Computed values

compound  space group  method  average volume per atom [Å3/atom]
InAcGe  Cmcm  r2SCAN  30.3
Ag7Ga8RuTe4S12  P1  r2SCAN  23.3
Ti7Ir2C6  P-3m1  r2SCAN  11.2
Cu₄BaNaKO₈  Pmmn  r2SCAN  15.5